Simulation summary

CeRuSn in Pnma, no. 62 | r2SCAN meta-GGA | crystal density 8.88 g cm⁻³ | formation energy with respect to competing phases 125 meV per atom | cohesive energy per atom 5.09 eV per atom | density of states at the Fermi level 0.97 per eV per atom
CsTi2Se4 in R-3m, no. 166 | DFT (PBE) | crystal density 4.46 g cm⁻³ | formation energy with respect to competing phases -26 meV per atom | cohesive energy per atom 4.36 eV per atom | density of states at the Fermi level 0.55 per eV per atom